PBE0-D3(BJ)/SMD//B3LYP-D4 with no outer waters and a literature proton hydration energy gives the aqueous equilibrium [TaO(C2HO4)(C2O4)(H2O)2] ⇌ [Ta(C2O4)2(OH)2(H2O)]⁻ + H⁺ (ligand, in any protonation state: oxalate) (remark: the same calculation in ωB97M-V/SMD missed its lab check; the method's mean absolute error on like measurements is 4.1 log units) a −log K<sub>a</sub> at 25 °C of -7.2.
LC-ωPBE-D3(BJ)/SMD//B3LYP-D4 with no outer waters and a literature proton hydration energy predicts that the dissociation of [Bi(C<sub>2</sub>H<sub>7</sub>O<sub>7</sub>P<sub>2</sub>)(H<sub>2</sub>O)<sub>7</sub>]²⁺ into [Bi(C<sub>2</sub>H<sub>6</sub>O<sub>7</sub>P<sub>2</sub>)(H<sub>2</sub>O)<sub>6</sub>]⁺, H<sub>2</sub>O and H⁺ in water (ligand, in any protonation state: 1-hydroxyethane-1,1-diphosphonate) (remark: the same calculation in ωB97M-V/SMD missed its lab check; the method's mean absolute error on like measurements is 4.1 log units) has a −log K<sub>a</sub> at 25 °C of -4.1.
ωB97M-V/C-PCM//B3LYP-D4 with no outer waters and a literature proton hydration energy predicts that the acid dissociation [Pb(C<sub>2</sub>H<sub>6</sub>O<sub>7</sub>P<sub>2</sub>)(H<sub>2</sub>O)<sub>3</sub>] ⇌ [Pb(C<sub>2</sub>H<sub>5</sub>O<sub>7</sub>P<sub>2</sub>)(H<sub>2</sub>O)<sub>3</sub>]⁻ + H⁺ in water (ligand, in any protonation state: 1-hydroxyethane-1,1-diphosphonate) (remark: the same calculation in ωB97M-V/SMD missed its lab check) has a −log K<sub>a</sub> at 25 °C of 8.0.
r2SCAN-D4/SMD//B3LYP-D4 with 12 explicit outer waters predicts that the aqueous equilibrium [Pb(SO4)(H2O)3] + H2O ⇌ [Pb(SO4)(OH)(H2O)3]⁻ + H⁺ (ligand, in any protonation state: sulfate) (remark: the same calculation in ωB97M-V/SMD missed its lab check; the method's mean absolute error on like measurements is 2.6 log units) has a −log K<sub>a</sub> at 25 °C of 6.2.
ωB97M-V/SMD//B3LYP-D4 with 12 explicit outer waters gives the aqueous equilibrium [Fe(C2HO4)(H2O)4]⁺ ⇌ [Fe(C2O4)(H2O)4] + H⁺ (ligand, in any protonation state: oxalate) (remark: this method missed its lab check; the method's mean absolute error on like measurements is 1.6 log units) a −log K<sub>a</sub> at 25 °C of -0.2 and a standard molar Gibbs energy of reaction at 25 °C of -1.4 kJ mol⁻¹.
ωB97M-V/SMD//B3LYP-D4 with 12 explicit outer waters predicts that the reaction [Cd(C<sub>2</sub>H<sub>4</sub>NO<sub>2</sub>)(H<sub>2</sub>O)<sub>4</sub>]⁺(aq) ⇌ [Cd(C<sub>2</sub>H<sub>4</sub>NO<sub>2</sub>)(OH)(H<sub>2</sub>O)<sub>3</sub>](aq) + H⁺(aq) (ligand, in any protonation state: glycinate) (remark: this method missed its lab check; the method's mean absolute error on like measurements is 1.6 log units) has a −log K<sub>a</sub> at 25 °C of 10.9 and a standard molar Gibbs energy of reaction at 25 °C of 62.1 kJ mol⁻¹.
ωB97M-V/SMD//B3LYP-D4 with no outer waters and a literature proton hydration energy predicts that the reaction [Mg(C<sub>5</sub>H<sub>7</sub>O<sub>2</sub>)(H<sub>2</sub>O)<sub>4</sub>]⁺(aq) ⇌ [Mg(C<sub>5</sub>H<sub>7</sub>O<sub>2</sub>)(OH)(H<sub>2</sub>O)<sub>3</sub>](aq) + H⁺(aq) (ligand, in any protonation state: acetylacetonate) (remark: this method missed its lab check; the method's mean absolute error on like measurements is 4.1 log units) has a −log K<sub>a</sub> at 25 °C of 12.4 and a standard molar Gibbs energy of reaction at 25 °C of 70.9 kJ mol⁻¹.
ωB97M-V/C-PCM//B3LYP-D4 with no outer waters and a literature proton hydration energy predicts that the reaction [Pd(C<sub>2</sub>H<sub>8</sub>N<sub>2</sub>)(H<sub>2</sub>O)<sub>2</sub>]²⁺ ⇌ [Pd(C<sub>2</sub>H<sub>8</sub>N<sub>2</sub>)(OH)(H<sub>2</sub>O)]⁺ + H⁺ in aqueous solution (ligand, in any protonation state: ethylenediamine) (remark: the same calculation in ωB97M-V/SMD missed its lab check) has a −log K<sub>a</sub> at 25 °C of 0.8.
ωB97M-V/C-PCM//B3LYP-D4 with no outer waters and a literature proton hydration energy gives the aqueous equilibrium [WO(H2PO4)2(OH)2(H2O)] ⇌ [WO2(H2PO4)2(OH)(H2O)]⁻ + H⁺ (ligand, in any protonation state: phosphate) (remark: the same calculation in ωB97M-V/SMD missed its lab check) a −log K<sub>a</sub> at 25 °C of -9.1.
PBE0-D3(BJ)/SMD//B3LYP-D4 with 12 explicit outer waters predicts that the dissociation of [Bi(HSO<sub>4</sub>)(H<sub>2</sub>O)<sub>7</sub>]²⁺ into [Bi(SO<sub>4</sub>)(H<sub>2</sub>O)<sub>6</sub>]⁺, H<sub>2</sub>O and H⁺ in water (ligand, in any protonation state: sulfate) (remark: the same calculation in ωB97M-V/SMD missed its lab check; the method's mean absolute error on like measurements is 2.2 log units) has a −log K<sub>a</sub> at 25 °C of -6.9.